compound	space group	system	theory	remark	result
h-BN	P63/mmc, hexagonal	+1.5% uniaxial strain along [1-100]	rev-vdW-DF2	-	E(ε) − E(0) 5.039 meV atom⁻¹; axial stress under uniaxial loading (tensile positive) 12.25 GPa
Cr2VScO6	R3, rhombohedral	-	GGA-PBEsol	not the ground state	energy at which optical absorption first reaches 10 per micrometre 0.875 eV; reflectance R at λ = 589 nm 25.85 %; RI at 589 nm 2.452; absorption index k at 589 nm 1.145; RI at 193 nm 2.209; absorption index k at 193 nm 1.412
Mg4RhPd2Ag	R-3m	+3% biaxial strain in the (0001) plane	r²SCAN	-	relative change in the (0001) interplanar spacing -1.566 %
arsenopyrite-type RhSb2	-	-2.4% uniaxial strain along [100]	CAM-B3LYP	doubtful	calculated direct gap Eg,dir 2.498 eV
AgCu2Zn	P4/mmm, tetragonal	-	GGA-PBEsol	without LO-TO splitting	highest optical phonon frequency at Γ 221 1/cm
Al2In3As3Sb2	Imm2, orthorhombic	-	PET-OMat-S (machine-learned potential)	-	elastic-constant Debye temperature TD 245.1 K
RuLi2O3	C2/m, monoclinic	C2 order with 50% unlike pairs	SOGGA11	-	electronic density of states near the Fermi level (within about 0.4 eV) 0.479 states/eV per atom
AuNa4I2Cl	P-1, triclinic	-	PET-MAD-S 1.6 (machine-learned potential)	without LO-TO splitting	highest optical phonon frequency at Γ 214 1/cm